diopside (calcium magnesium metasilicate) (#15), -1% biaxial strain in the (001) plane; rigid-ion Morse (force field); total energy per atom referenced to zero strain 1.393 meV/atom; ⟨σ∥⟩ (tension positive) -2.049 GPa
α-BiB3O6 (C2), -1.6% uniaxial strain along [001]; DFT (PBEsol); ⟨ε⊥⟩ -0.132 %
FeVS2Te2, sheet; DFT (PBEsol); magnetic moment 0.0 μB per atom
ScYN2 (P4/mmm); DFT (PBE); V/N 13 Å³/atom
Na4Au2CS (#38); PW91; V/N 20 Å³/atom
Ge2ZrTiO6 (#107); DFT (PBE); calculated Eg 1.6 eV
MnCoPtPd intermetallic (#47); DFT (PBE) (remark: doubtful: it includes the strain energy of another functional's geometry); ΔHf -0.1 eV atom⁻¹
niobium phosphide (NbP) (#109), +1.6% uniaxial strain along [110]; r2SCAN meta-GGA; unit cell dimension a 3.363 Å; lattice parameter c 11.37 Å; ρ_calc 6.402 g/cm3; average nearest-neighbor distance 2.537 Å; shortest Nb–neighbor distance in the first coordination shell 2.537 Å; maximum first-shell bond length around niobium 2.573 Å; vs expt.: unstrained NbP (β, I41md): density 6.48 g/cm³; unstrained NbP (β, NbAs type, I41md): a = 3.334, c = 11.378 Å